Calculations on CaLa3Pt2Si2 (space group Pm) with GGA-PBEsol yield a density of states N(E) averaged over approximately E_F ± 0.4 eV of 0.750 states/eV per atom, an arithmetic mean of the Voigt and Reuss shear moduli of 22.28 GPa, a Hill-averaged Young's modulus of 60.73 GPa, a maximum zone-centre phonon frequency ω_max of the modelled cell of 311.6 cm⁻¹, a mixing enthalpy with respect to P21/m Ca2PtSi and P21/m La2PtSi of -1.363 meV atom⁻¹ and a Poisson's ratio (Voigt–Reuss–Hill average) of 0.363.
With GGA-PBEsol, we obtain for Mn5Fe2 (space group C2/c) a ΔH_f of -0.1 eV atom⁻¹.
With GGA-PBEsol, we obtain for the (100) surface of SrMg2SnSi (space group I4mm) (4.6 Å film) a density of states N(E) averaged over approximately E_F ± 0.2 eV of 0.403 states/eV per atom.
With SG4, we obtain for a vanadium dopant on a copper site in theta-Al2Cu (dopant: V, 25%) a density of states N(E) averaged over approximately E_F ± 0.4 eV of 0.520 states/eV per atom.
Calculations on a phosphorus dopant on a nitrogen site (P_{N}) (5-fold site) in hexagonal magnesium boronitride (sublattice concentration 1/24) with PET-OMat-S (machine-learned potential) yield a substitution energy of 2.4 eV.
With GGA-PBEsol, we obtain for Y2ScGaC2O2 (space group P2/m) a V/N of 14 Å^3/atom.
With r²SCAN, we obtain for Ga2B2As3Sb (space group P1) a median optical transition energy of 4.285 eV.
Calculations on Mn6AlGa2B6 (space group C2/m) with GGA-PBEsol yield a density of 6.897 g/cm^3, a mean nearest-neighbor separation of 1.997 Å, a unit-cell parameter a of 6.317 Å, a cell length b of 11.13 Å, a c lattice constant of 4.022 Å and a β (conventional cell) of 107.2 deg.
With LDA, we obtain for Zr substituting for Ca in SrCaSi4 (space group I-4m2) (1 in 5) a density of states N(E) averaged over approximately E_F ± 0.4 eV of 0.310 states/eV per atom.
With HSE, we obtain for the (100) surface of TiRhCu2 (space group I4/mmm) (7.1-Å-thick slab) a calculated electronic band gap of 0.0 eV.
With GGA-PBEsol, we obtain for La4B2O2N3 (space group Cm) a ⟨d_NN⟩ for N of 1.818 Å and a ⟨d_NN⟩ for O of 1.492 Å.
With r²SCAN, we obtain for PdAu2 (space group R-3m) a density of states N(E) averaged over approximately E_F ± 0.2 eV of 0.407 states/eV per atom.
With r²SCAN, we obtain for a calcium dopant on a lanthanum site (Ca_{La}) (next to 8 Ge and 4 Pt) in La2PtGe3 (space group Pmm2) (sublattice concentration 1/8) a unit-cell parameter a of 4.308 Å, a cell length b of 4.414 Å, a c lattice constant of 7.318 Å, an avg. dopant–NN distance (12 neighbors) of 3.287 Å and a relative change in mean atomic volume of -0.476 %.
Calculations on neutral iron on the platinum site (Fe_{Pt}) in MoFe4Pt (space group F-43m) (24-atom supercell) with GGA-PBEsol (remark: doubtful) yield a density of states N(E) averaged over approximately E_F ± 0.4 eV of 0.871 states/eV per atom, a DOS spin polarization near E_F of -9.72 %, a net spin magnetisation per cell of 26.15 μ_B and a largest atomic spin magnetic moment of 2.591 μ_B.
With r2SCAN+rVV10, we obtain for the neutral cobalt vacancy (V_{Co}) in Co3AuSb12 (space group R-3) (32-site supercell, all Δμ = 0 relative to the elemental phases) (remark: doubtful: it includes the strain energy of another functional's geometry) a formation enthalpy of 1.4 eV.
Calculations on the neutral nitrogen vacancy (V_{N}) (next to 2 Ta) in La2TaN3O (space group Immm) (35-site supercell, all Δμ = 0 relative to the elemental phases) with optPBE-vdW (remark: doubtful: it includes the strain energy of another functional's geometry) yield a formation enthalpy of 2.4 eV.
Calculations on a tin dopant on a silicon site (Sn_{Si}) in MgLaPdSi2 (space group I-4m2) (sublattice concentration 1/10) with BEEF-vdW (remark: doubtful: it includes the strain energy of another functional's geometry) yield a substitution energy of 0.5 eV.
With GGA-PBEsol, we obtain for Sn4Ge6S2Te5Se3 (space group Pm) a ΔH_f of -0.2 eV atom⁻¹.
With r²SCAN, we obtain for Cu substituting for Co in HfRhCoIn (space group I-4m2) (1 in 8) a unit-cell parameter a of 4.506 Å, a c lattice constant of 6.366 Å, an avg. dopant–NN distance (8 neighbors) of 2.770 Å and a relative change in mean atomic volume of 0.328 %.
With AM05, we obtain for a silicon dopant on a gallium site (Si_{Ga}) in ScIn2GaN4 (space group C2/m) (sublattice concentration 1/6) a calculated maximum gap around the Fermi energy of 0.890 eV and a calculated gap between the highest occupied and lowest unoccupied levels of 0.000 eV.
With mBJ, we obtain for As substituting for S in CsYbS2 (space group R-3m) (1 in 14) (remark: 4f moments left out) a net spin magnetisation per cell of 1 μ_B and a largest atomic spin magnetic moment of 0.373 μ_B.
Calculations on a film, in (0001) orientation, of Al (aluminium) (approx. thickness 14 Å, Ti instead of the outermost Al) with HSE yield a density of states N(E) averaged over approximately E_F ± 0.2 eV of 0.616 states/eV per atom, a DOS spin polarization near E_F of 3.08 % and a largest atomic spin magnetic moment of 1.224 μ_B.
With r²SCAN, we obtain for the neutral iridium vacancy (V_{Ir}) in IrRh2Al3 (space group P4/mmm) (24-site supercell, all Δμ = 0 relative to the elemental phases) a formation enthalpy of 2.1 eV.
Calculations on Ta8V3Mo (space group I4mm) with r²SCAN yield a density of 14.07 g/cm^3, a mean nearest-neighbor separation of 2.758 Å, a unit-cell parameter a of 4.544 Å, a c lattice constant of 19.39 Å, an average distance from Mo to its 8 nearest neighbors of 2.759 Å and an average distance from V to its 8 nearest neighbors of 2.751 Å.
With r²SCAN, we obtain for an iodine dopant on a bromine site (I_{Br}) in Ba3InSe4Br (space group Fmmm) (sublattice concentration 1/4) a unit-cell parameter a of 12.45 Å, a cell length b of 12.45 Å, a c lattice constant of 15.03 Å, an avg. dopant–NN distance (4 neighbors) of 3.426 Å and a relative change in mean atomic volume of 1.053 %.
Calculations on the neutral zinc vacancy (V_{Zn}) in LaPt2Zn4 (space group P4_2/mnm) (28-atom supercell) with r²SCAN yield a density of states N(E) averaged over approximately E_F ± 0.4 eV of 0.392 states/eV per atom.
Calculations on a gold dopant on a vanadium site (Au_{V}) in V2GaC (space group P6_3/mmc) (sublattice concentration 1/16) with GGA-PBEsol yield a substitution energy of 3.7 eV.
Calculations on TiNb4Mo5 (space group P4/mmm) with r²SCAN yield a unit-cell parameter a of 3.210 Å, a c lattice constant of 16.01 Å, a density of 9.056 g/cm^3, a mean nearest-neighbor separation of 2.775 Å and a min. internuclear distance of 2.766 Å.
With GGA-PBEsol, we obtain for the neutral copper vacancy (V_{Cu}) in Pt9Cu2Ga (space group P4/mmm) (48-site supercell, all Δμ = 0 relative to the elemental phases) a formation enthalpy of 1.2 eV.
Calculations on Cu2GeS3 (copper germanium sulphide) (space group Imm2) with PBEsol+D3(BJ) yield a density of states N(E) averaged over approximately E_F ± 0.4 eV of 0.138 states/eV per atom.
Calculations on neutral gallium on the indium site (Ga_{In}) (site 3 of 4) in ordered In4.5Ga0.5Sn (space group P4/mmm) (24-atom supercell) with r²SCAN yield a density of states N(E) averaged over approximately E_F ± 0.4 eV of 0.462 states/eV per atom.
With LDA, we obtain for a silicon dopant on a boron site (Si_{B}) in Ga3BAs4 (space group P1) (sublattice concentration 1/4) (remark: doubtful: it includes the strain energy of another functional's geometry) a substitution energy of -0.3 eV.